{"formula": "gaseous SiH2(tBu)", "case": "name: (tert-butyl)dihydridosilicon", "xc": "B2GP-PLYP-D3(BJ)//ωB97X-D3(BJ)", "electron affinity E(optimized neutral) − E(optimized anion) [eV]": 1.21}
{"formula": "mixed H/Br-terminated Si(100)-(2×1), made from the one-H-per-dimer-atom surface by replacing 0.8 H per nm² with Br", "case": "removal of one surface atom as SiBr(g), 1.18 nm² supercell", "xc": "rev-vdW-DF2//r²SCAN+rVV10", "remark": "not checked against measurements; an upper bound", "removal energy at the easiest site found, with any ligands taken from the surface [eV]": 5.89}
{"formula": "isolated neutral Ga–Hg atom pair", "case": "lowest-energy state found, with respect to the isolated atoms", "xc": "scalar-relativistic ωB97M-V", "remark": "not checked against measurements", "energy relative to the separated atoms at R = 2.4 Å [eV]": 0.141, "energy relative to the separated atoms at R = 2.6 Å [eV]": -0.111}
{"formula": "interstitial Cu in a-Si:H with 10 at.% H", "case": "+1 charge state, Fermi level at the middle of the gap, averaged over supercells using the most stable site in each", "xc": "DD-PBE0 on r²SCAN geometries", "remark": "not checked against measurements; a learned potential made the glass; the glass settled further in some cells", "incorporation energy relative to an isolated Cu atom [eV]": -3.23}
{"formula": "polar orthorhombic (Pca21) ZrO2 with Ca on 3.12% of the cation sites and compensating vacancies on 1.56% of the O sites", "case": "(001) film at -1% biaxial strain, one quasi-random Zr31CaO63 cell, single domain, axis 1 the long one and 3 along the polarization as counted from fluorite", "xc": "r²SCAN+rVV10", "clamped-ion piezoelectric constant e33 [C m⁻²]": 0.63, "internal-strain term of e33 [C m⁻²]": -1.83, "clamped-ion C33 [GPa]": 423}
{"formula": "3C-SiC", "sg": "F-43m", "case": "Be on C's site, neutral, 2 unpaired electrons", "xc": "r²SCAN + T-matrix and Boltzmann transport", "remark": "this method missed its lab check; leaves out scattering by the defect's spin or reorientation; may not be converged in the phonon mesh", "defect concentration at which κ_latt(300 K) is 10% below its defect-free value [per cm³]": 2e+18, "defect concentration at which κ_latt(300 K) is 50% below its defect-free value [per cm³]": 3.7e+19}
{"formula": "OH/H-terminated Si0.5Ge0.5(100) (OH on Si and H on Ge of each dimer, alternating sides along the row)", "case": "surface O atom (bonded to 2 H; accepting an H bond from O, donating an H bond to O; 0.4 Å above the adsorbate-free surface's top heavy atom) beside reacted H2O2 (split into O (on Si), OH (on Si) and H2O (with OH from the slab, with no bond to the surface)), adsorbed at an areal density of 0.82/nm²", "xc": "PBEsol ΔSCF on r²SCAN+rVV10 geometries", "remark": "one random arrangement of the alloy; other products may be lower", "O 1s binding energy (referenced to the vacuum level of the adsorbate-free surface, calibrated to one measured line) [eV]": 537.51}
{"formula": "Hf0.5Zr0.5O2:Ca (Pca2₁, 3.12% cation-site substitution, 1.56% of O sites vacant for charge balance)", "case": "uniform cation-plane-crossing switching path through Pbcm (oxygen crosses), (001) film, ε_biax = +3%, one quasirandom Zr16Hf15CaO63 cell", "xc": "r²SCAN+rVV10", "remark": "this method missed its lab check; real films switch at far lower fields", "intrinsic coercive field from the maximum slope of the switching path, forward [MV/cm]": 15.7, "Ec,int from the path's maximum slope, backward direction [MV/cm]": 15.6}
{"formula": "ZrO2:Ba (Pca2₁, 3.12% cation-site substitution, 1.56% of O sites vacant for charge balance)", "case": "(111)-oriented film at -3% biaxial strain, single Zr31BaO63 special quasirandom structure, lowest unconstrained polarization-switching path found for 32 formula units", "xc": "r²SCAN+rVV10", "remark": "not checked against measurements", "ferroelectric switching barrier [meV per formula unit]": 17.6}
{"formula": "2-atom nickel nucleus on the clean AlN(10-10) surface", "case": "lowest-lying isomer found, unreacted with the support", "xc": "rev-vdW-DF2", "remark": "the same calculation in r2SCAN+rVV10 missed its lab check; the program warned about an electronic state", "mean adsorption energy per atom relative to free atoms (positive = exothermic) [eV]": 3.50}
{"formula": "Al3 Lu1", "sg": "Pm-3m", "case": "exchange of a host Lu atom with a neighboring Lu vacancy, 4.16 Å hop along (1, 0, 0) in fractional coordinates", "xc": "PBEsol", "remark": "not checked against measurements; another atom leaves its site on the way", "activation barrier for the jump [eV]": 4.58}
{"formula": "gallium(III) antimonide", "sg": "F-43m", "case": "Bi substituting for Sb at the (110) antiphase boundary, in the q = 0 charge state", "xc": "PBEsol on rescaled r²SCAN geometries (VASP)", "remark": "not checked against measurements", "ΔE_seg (site adjacent to the fault plane, nearest position, negative = segregation favored) [eV]": -0.061}
{"formula": "one hydrogen atom introduced into the amorphous Ru50Ta50 structure", "case": "single-cell value without ZPE, topmost saddle of the optimal percolation path, neighbors Ta (1.83 Å), Ta (1.85 Å), Ta (1.88 Å)", "xc": "r2SCAN", "remark": "this method missed its lab check on diffusion barriers; for H in metallic glasses such barriers are mostly above the measured ones; a learned potential made the glass", "Ea for permeation from H2(g) per atom [eV]": 0.31, "activation energy of the diffusion coefficient [eV]": 0.62}
{"formula": "a-In–Ga–Zn–O with cation ratio In:Ga:Zn = 1:3:6", "case": "O atom (bonded to 1 In and 3 Zn at 2.01 to 2.23 Å), non-defective cell, melt-quench realization 2", "xc": "HSE06 on r²SCAN geometries", "remark": "such values missed their lab check; a learned potential made the glass", "¹⁷O NMR quadrupolar coupling parameter C_Q [MHz]": -2.70}
{"formula": "bare Cu(111)", "case": "full inhibitor layer of 1,3-diisopropylimidazol-2-ylidene (bound by IiPr → IiPr*), 1.48 nm² cell, 1.3 molecules per nm²", "xc": "rev-vdW-DF2//r²SCAN+rVV10", "remark": "r2SCAN+rVV10 missed its lab check on layers' densities and losses", "mean reaction energy, ΔE_rxn, per molecule [eV]": -1.89, "reaction energy for refilling the vacancy left by the most weakly bound molecule [eV]": -1.83}
{"formula": "Pd(100) with one top-layer Pd atom replaced by Mo", "xc": "rev-vdW-DF2", "Mo height above the topmost atoms of the clean surface [angstrom]": -0.25, "Mo offset from the lattice site [angstrom]": 0.25, "shortest d(Mo–Pd) [angstrom]": 2.58, "Mo Bader charge [e]": 0.99, "Δr_max (host atoms) [angstrom]": 0.21}
{"formula": "hydroxylated monoclinic HfO2(-111) surface (2.3 terminal OH/nm², 2.3 bridging OH/nm²)", "case": "surface Hf atom (bonded to 6 O, and to O of the adsorbate; 1.8 Å below the adsorbate-free surface's top heavy atom) beside the adsorbed product of the step (O)2Hf(NEtMe)2* + H2O → (O)2Hf(NEtMe)(OH)* + HNEtMe (earlier: Hf(NEtMe)4 binds at O-H and loses NEtMe as HNEtMe, then the grafted group loses NEtMe as HNEtMe to another O-H), adsorbed at an areal density of 0.76/nm²", "xc": "r²SCAN ΔSCF on r²SCAN+rVV10 geometries", "remark": "its lab check passed, but had no case like this; the product may have lower forms; less sure for a transition metal in a compound", "EB(Hf 4f7/2) − EB(substrate Hf 4f7/2) [eV]": 0.10, "Hf 4f7/2 core-level shift excluding final-state screening, relative to the same line of the substrate [eV]": 0.03, "final-state contribution to the Hf 4f7/2 core-level shift relative to the substrate peak [eV]": 0.07}
{"formula": "an adatom of Au on free-standing monolayer 1T-ZrSe2", "xc": "rev-vdW-DF2", "remark": "not checked against measurements", "E^f[D^0] with fcc Au as the Au reservoir [eV]": 1.48}
{"formula": "IrAl", "sg": "Pm-3m", "case": "free-standing 4.02 nm thick (110) film, 19 atomic layers, 300 K, current along [001]", "xc": "r2SCAN", "remark": "not checked against measurements", "width-normalised ballistic conductance for a chemical potential shift of -0.2 eV [G₀/nm]": 20.8, "width-normalised ballistic conductance for a chemical potential shift of -0.1 eV [G₀/nm]": 20.8, "width-normalised ballistic conductance for a chemical potential shift of +0.1 eV [G₀/nm]": 20.3, "width-normalised ballistic conductance for a chemical potential shift of +0.2 eV [G₀/nm]": 22.4}
{"formula": "InGaZnO4 in a low-density amorphous state at 5.53 g/cm³", "case": "O atom (of a hydroxyl; neighbours Ga at 1.95 Å (which has 4 O), Ga at 2.17 Å (5 O), Zn at 2.20 Å (5 O); H at 0.976 Å; 0.98 Å from the defect) at interstitial H (charge +1; as a hydroxyl; nearest metals Ga at 2.4 Å, Ga at 2.6 Å, Zn at 2.6 Å, Zn at 2.9 Å and Ga at 3.0 Å)", "xc": "r2SCAN", "remark": "such values missed their lab check; a learned potential made the glass; the sign means little, as η is near 1", "¹⁷O NMR quadrupolar coupling parameter C_Q [MHz]": -6.04, "EFG asymmetry parameter η": 0.97}
{"formula": "chd adsorbed on Rh(111) precovered with 1.9 acac per nm²", "case": "1.57 nm² cell, acac: acetylacetonate, chd: 1,3-cyclohexadiene", "xc": "rev-vdW-DF2", "sum of net atomic Bader charges over the adsorbate [e]": -0.06, "adsorption-induced work function shift Δφ [eV]": -0.24, "maximum harmonic vibrational wavenumber of the adsorbate [cm-1]": 3087}
{"formula": "inward diffusion of B at the ferromagnetic Co(0001) surface", "case": "2.1 B atoms/nm², from its most stable site on the surface to that up to 2.15 Å deep", "xc": "BEEF-vdW + harmonic transition-state theory on rescaled rev-vdW-DF2 geometries and vibrations", "remark": "not checked against measurements", "log10 of the rate coefficient in 1/s at 200 °C": -1.8, "log10 of the rate coefficient in 1/s at 300 °C": 0.8, "log10 of the rate coefficient in 1/s at 400 °C": 2.5}
{"formula": "an isolated pair of neutral Ar and Br atoms", "case": "lowest electronic state found, relative to the separate atoms", "xc": "scalar-relativistic r²SCAN", "remark": "not checked against measurements", "energy relative to the separated atoms at R = 1.1 Å [eV]": 82.92, "energy relative to the separated atoms at R = 1.2 Å [eV]": 55.34, "energy relative to the separated atoms at R = 1.3 Å [eV]": 37.51, "energy relative to the separated atoms at R = 1.4 Å [eV]": 26.10, "energy relative to the separated atoms at R = 1.5 Å [eV]": 18.69, "energy relative to the separated atoms at R = 1.6 Å [eV]": 13.30}
{"formula": "gaseous IrF(CO)⁺", "case": "doublet, cation of: carbonylfluoroiridium", "xc": "ωB97X-D3(BJ)", "harmonic frequency 1 of 6 (lowest to highest) [cm-1]": 148, "harmonic frequency 2 of 6 (lowest to highest) [cm-1]": 416, "harmonic frequency 3 of 6 (lowest to highest) [cm-1]": 477, "harmonic frequency 4 of 6 (lowest to highest) [cm-1]": 505, "harmonic frequency 5 of 6 (lowest to highest) [cm-1]": 733, "harmonic frequency 6 of 6 (lowest to highest) [cm-1]": 2297}